Calculated properties

According to AM05, monoclinic ordered Ta1.75Nb0.25C (space group Pm) (remark: doubtful: it includes the strain energy of another functional's geometry) has an energy of mixing from Nb2C and Ta2C in the Pnma structure of 3.250 meV/atom.